Calculated properties

At the r2SCAN on r2SCAN+rVV10 geometries level, one HF molecule in amorphous SiO2 of ordinary density, built by bond switching (at one cell's lowest site, centred 2.6 Å from the nearest atom of the undisturbed glass, closest contact H to O 1.66 Å) (remark: not checked against measurements; the glass is a bond-switching model) shows a ΔE_sol (free gas → dissolved state, negative if exothermic) of -0.48 eV.

At the r2SCAN level, an isolated Ag atom dissolved in bond-switching-generated amorphous SiO2 of standard density (net charge -1, Fermi energy at midgap, cell average over ground-state sites) (remark: not checked against measurements; the glass is a bond-switching model) shows a solution energy relative to bulk Ag of 4.10 eV and a solution energy with a gas-phase Ag atom as reference of 1.23 eV.

At the PBEsol on r2SCAN geometries level, Os on Al's site in Al3Sc (Pm-3m) (rich limits set by the pure elements or spontaneous vacancies, ignoring other compounds) (remark: not checked against measurements) shows a defect formation energy of dissolved Os, Al-rich chemical potentials, bulk Os reference of 0.00 eV and a defect formation energy of dissolved Os, Sc-rich chemical potentials, bulk Os reference of -0.63 eV.

According to RPBE on r2SCAN geometries, Al on B's site in HfB2 (P6/mmm) (rich limits set by the pure elements or spontaneous vacancies, ignoring other compounds) (remark: not checked against measurements; may not be converged with the cell's size) has a defect formation energy of dissolved Al, Hf-rich chemical potentials, bulk Al reference of 2.28 eV and a defect formation energy of dissolved Al, B-rich chemical potentials, bulk Al reference of 3.75 eV.

At the r2SCAN level, Ar bound to the N vacancy in MoN (Pnma, orthorhombic) (Ar surrounded by 6 Mo and 8 N, including the cost of creating the vacancy, relative to gas-phase Ar and pure elemental N) (remark: not checked against measurements; the defect's cell may have distorted, which slightly raises its energy) shows an E_sol (no ZPE) of 10.74 eV and a solution energy E_sol including zero-point energy of 10.79 eV.

According to optB86b-vdW on r2SCAN geometries, the Cr_{Ta} defect in TaSi2 (P6_222, hexagonal) (chemical potentials bounded by the elemental phases or spontaneous vacancy formation, competing compounds not considered) (remark: not checked against measurements) has a defect formation energy of dissolved Cr, Ta-rich chemical potentials, bulk Cr reference of 1.07 eV and a defect formation energy of dissolved Cr, Si-rich chemical potentials, bulk Cr reference of -0.30 eV.

According to PBEsol on rescaled r2SCAN geometries, P bound to the Si vacancy in Ni2Si (Pnma, orthorhombic) (P coordinated by 9 Ni, vacancy formation energy included, P from PH3 releasing H2, removed Si referenced to elemental Si) (remark: not checked against measurements) has an E_sol (no ZPE) of 0.35 eV and a solution energy including r2SCAN zero-point energy of 0.17 eV.

According to r2SCAN, the Mg_{i} defect in Ta4N3 (I4/mmm, tetragonal) (vacancy-ordered rock-salt structure) (remark: not checked against measurements; the ideal crystal is unstable in this method) has a solution energy of Mg relative to bulk Mg of 7.95 eV.